Computed values

copper aluminate spinel by r2SCAN -> largest sphere-integrated spin magnetic moment 0.69 μ_B
Ce<sub>2</sub>Ir<sub>3</sub>Ge<sub>5</sub> (Ibam) by r2SCAN -> largest sphere-integrated spin magnetic moment 0.84 μ_B, energy by which the best altermagnetic configuration is favored over the best non-altermagnetic one -4.7 meV per magnetic atom